First-principles data

| crystal | case | theory | normal stress at 18% strain [GPa] | normal stress at 21% strain [GPa] | normal stress at 21.75% strain [GPa] |
|---|---|---|---|---|---|
| Σ51 (551)[1-10] symmetric tilt grain boundary in fcc Cu | elongated normal to the grain boundary at 0 K with transverse dimensions constrained, 48-site bicrystal of least width 2.5 Å, boundaries separated by 12 Å, 450 eV plane-wave cutoff, strain based on the clean bicrystal's length, positive values tensile | RPBE | 13.3 | 14.3 | 14.5 |